Simulation summary

the reaction AlBr2I* → AlBr2* + I* on Al-terminated Al3Ta(110) by harmonic transition-state theory on RPBE//rev-vdW-DF2 → log10 of the forward rate constant in s⁻¹ (200 °C) 9.6, log10 of the forward rate constant in s⁻¹ (300 °C) 10.1, log10 of the forward rate constant in s⁻¹ (400 °C) 10.4, log10 of the backward rate constant in s⁻¹ (300 °C, per site at unit coverages) 11.1, log10 of the reaction probability per collision from the gas (300 °C) 0.0
a-SiO₂ slab with 4.1 surface OH per nm², MoO2Cl2 adsorbed on a full inhibitor layer of pivalic acid (bound by tBuCOOH + OH* → C5H9O2* + H2O; 2.8 per nm²), 1.45 nm² cell by transition-state theory on HSE06-D3(BJ)//r2SCAN+rVV10 (remark: not checked against measurements; one patch of a glass that a learned potential made; the slab has a lower form; with estimated vibrations) → Arrhenius activation energy of molecular desorption (400 °C) 0.69 eV, log10 of the rate constant of molecular desorption in s⁻¹ (250 °C) 11.1, log10 of the rate constant of molecular desorption in s⁻¹ (400 °C) 12.6
gas-phase dissociation Sn(NMe2)2 → Sn(NMe2) + NMe2 by r2SCAN-D4//ωB97X-D3(BJ) (remark: not checked against measurements) → bond dissociation energy at 0 K 2.34 eV
the Σ17 (410)[001] symmetric tilt grain boundary in fcc Ag by r2SCAN + Landauer transport (remark: this method missed its lab check) → specific resistance 0.125 fΩ m², mean electron reflection probability 9.86 %, Landauer conductance per area 0.7865 ×10¹⁵ S/m²